the aqueous cleavage of the Si-Si bond of Si(SiH3)F2-SiH3 (a cluster model of silicon) by HF, 2 further explicit waters, etchant at 1 mol/L, associative path / ωB97M-V/C-PCM//B3LYP-D4 (remark: this method missed its lab check) / Gibbs free energy barrier at 25 °C (largest rise from the reactants or any preceding minimum): 107.9 kJ/mol / log10 of the reaction rate per bond in 1/s from the Eyring equation at 25 °C with 1 M etchant: -6.1
Si(OH)3-SnH3 + H2O2 reaction in water (Si–Sn bond oxidation, cluster model of SiGeSn), explicit solvation by 3 extra H2O, etchant conc. 1 M, nonconcerted oxidation, alternate mechanism to the lowest found / ωB97M-V/SMD//B3LYP-D4 (remark: this method missed its lab check; probably too high, as this functional overestimates saddles with a long O-O bond) / Gibbs free energy barrier at 25 °C (largest rise from the reactants or any preceding minimum): 95.8 kJ/mol
hydrolytic cleavage of the Si-C bond in aqueous SiF3-CH3 (a cluster representing a low-k OSG dielectric), associative reaction in pure water with 3 more waters included explicitly, alternative to the lowest route found / DLPNO-CCSD(T)/CBS//B3LYP-D4 plus ωB97M-V/SMD solvation (remark: this method missed its lab check) / Gibbs free energy barrier at 25 °C (largest rise from the reactants or any preceding minimum): 166.9 kJ/mol
Si-O scission by HO2⁻(aq) (no O-O scission in the anion, SiO2 modeled as the cluster SiF3-OSi(OH)3), with 3 extra explicit water molecules and 1 M etchant, via an associative route other than the lowest route identified / LC-ωPBE-D3(BJ)/SMD//B3LYP-D4 (remark: this method missed its lab check; the vibrations don't confirm a saddle) / Gibbs free energy barrier at 25 °C (largest rise from the reactants or any preceding minimum): 55.4 kJ/mol
Ge(GeH3)2(OH)-H oxidation at the Ge-H bond (Ge cluster model, oxidant: AcOOH, solvent: water), etchant conc. 1 M, single-step oxidation, 3 added explicit H₂O / PBE0-D3(BJ)/SMD//B3LYP-D4 (remark: this method missed its lab check; B3LYP-D4 and ωB97M-V disagree, so the saddle may be misplaced; ωB97M-V's barriers for Ge and SiGe are far above those from measured etch rates) / Gibbs free energy barrier at 25 °C (largest rise from the reactants or any preceding minimum): 85.2 kJ/mol / log10 of the reaction rate per bond in 1/s from the Eyring equation at 25 °C with 1 M etchant: -2.1
H3O⁺-assisted aqueous reaction of HF with the low-k SiOCH model cluster Si(CH3)3-OH that breaks the Si–O bond, reactants plus 3 explicit H2O, preformed etchant complex conc. 1 M, direct non-adduct route / LC-ωPBE-D3(BJ)/SMD//B3LYP-D4 (remark: this method missed its lab check) / Gibbs free energy barrier at 25 °C (largest rise from the reactants or any preceding minimum): 59.6 kJ/mol / decadic logarithm of the Eyring–Polanyi rate per bond in s⁻¹ at 25 °C with the pre-formed etchant complex at 1 mol dm⁻³: 2.4
hydrolysis of the Ge–Si bond in the SiGe cluster model GeHF2-SiH3 by H2O in aqueous solution, in neat water with 3 additional explicit waters, associative route / r2SCAN-D4/SMD//B3LYP-D4 (remark: this method missed its lab check; ωB97M-V's barriers for Ge and SiGe are far above those from measured etch rates) / Gibbs free energy barrier at 25 °C (largest rise from the reactants or any preceding minimum): 150.5 kJ/mol / log10(k_Eyring/s⁻¹) per bond at 25 °C in pure water: -13.6
aqueous cleavage of the Si-H bond of SiH(SiH3)2-H (a cluster model of silicon) by water (helped by F⁻), with 3 extra explicit water molecules and 1 M etchant, via an associative route / ωB97M-V/C-PCM//B3LYP-D4 (remark: this method missed its lab check) / Gibbs free energy barrier at 25 °C (largest rise from the reactants or any preceding minimum): 112.6 kJ/mol / log10 of the reaction rate per bond in 1/s from the Eyring equation at 25 °C with 1 M etchant: -6.9